Computed values

CaLa6In5 (space group Immm) | DFT-r2SCAN | optical dielectric constant (real part, 633 nm) -3.3 | ε″(633 nm) 21
magnesium hafnate (space group R3c) | r²SCAN shifted to the HSE06 gap | n(0) 1.91 | high-frequency relative permittivity 3.65 | 589 nm refractive index 1.94 | Δn (long-wavelength limit) 0.037 | Δn(589 nm) 0.039 | Abbe value 50
NaTlTcF6 (space group P-31c) | DFT-r2SCAN | electron DOS mass mde 36 m_e | effective density of states at the conduction band edge at 300 K 5.5e+21 per cm³ | separation between the lowest conduction band and the next one of the same spin 0.01 eV | effective mass of holes 25 m_e | density of states effective mass of holes 19 m_e | effective valence band density of states (300 K) 2e+21 per cm³
Sc5IrAu4 (space group P4/mmm) | DFT-r2SCAN | Im ε_inter at ħω = 0.5 eV 58 | Im ε_inter at ħω = 0.75 eV 20 | Im ε_inter at ħω = 1 eV 12 | Im ε_inter at ħω = 1.25 eV 8.8 | Im ε_inter at ħω = 1.5 eV 7.7 | Im ε_inter at ħω = 2 eV 5.5
Magnéli phase W10O29 | r²SCAN+U | bulk modulus (K) 168 GPa
Mg5PdGa4 (space group P4/mmm) | DFT-r2SCAN | average Bader charge of Mg 1.56 e | average Bader charge of Pd -1.86 e | average Bader charge of Ga -1.48 e
Zr12AuIn3 (space group P4/mmm) | DFT-r2SCAN | bare plasma frequency ωpl 3.14 eV | rms Fermi velocity ⟨v_F²⟩^(1/2) 3.05 ×10⁵ m/s | product of electrical resistivity ρ and carrier mean free path λ 16.1 ×10⁻¹⁶ Ω m² | minimum plasma frequency 2.90 eV | maximum plasma frequency 3.26 eV | figure of merit ρλ along the optimal transport axis 14.8 ×10⁻¹⁶ Ω m²
Sc2HfS4 (space group Cmmm) | DFT-r2SCAN | absorption cross section per unit volume of a small sphere in water from 400 to 700 nm 12 μm²/μm³ | absorption cross section per unit volume of a small sphere in water from 700 to 1350 nm 26 μm²/μm³